Computed values

Task: estimate the optB88-vdW//rev-vdW-DF2 result for the reaction Ru(EtCp)2* → Ru(EtCp)* + (EtCp)* on Ru(10-15) precovered with 1.2 (EtCp) per nm² (1.69 nm² cell) (remark: the same calculation in rev-vdW-DF2 missed its lab check on clean surfaces' barriers; an adsorbed state may be short-lived).
Answer: activation barrier relative to the adsorbed reactant 0.05 eV

Q: What does rev-vdW-DF2 give for the reaction Mo(CH2CHCH2)Cp(CO)2* → Mo(cyclo[CCHCHCHCH])(CH2CHCH2)(CO)2* + H* on Mo(110) precovered with 1.7 CH2CHCH2 per nm² (1.75 nm² cell) (remark: this method missed its lab check on clean surfaces' barriers; an adsorbed state may be short-lived)?
A: The activation barrier relative to the adsorbed reactant is 1.12 eV.

Task: estimate the RPBE//rev-vdW-DF2 result for scission of a ring bond in cyclo[C(C)CCHCHCH]*, yielding CCHCHCHCC*, on Rh(111).
Answer: activation barrier relative to the adsorbed reactant 0.57 eV

Q: What does RPBE//rev-vdW-DF2 give for CH₃CH₂CHCH₂* → CH₃CHCHCH₂* + H* on Ir(111)?
A: The activation barrier relative to the adsorbed reactant is 0.69 eV and the Ea,app (from the gas-phase reactant) is 0.34 eV.

Task: estimate the r²SCAN+rVV10//rev-vdW-DF2 result for the decomposition of adsorbed cyclo[CH(SiCl₂)CHCHCHCH] to adsorbed cyclo[CH(SiCl)CHCHCHCH] and adsorbed Cl on Si-terminated tetragonal MoSi₂(112) (remark: the same calculation in rev-vdW-DF2 missed its lab check; the surface itself rearranges).
Answer: activation barrier relative to the adsorbed reactant 0.92 eV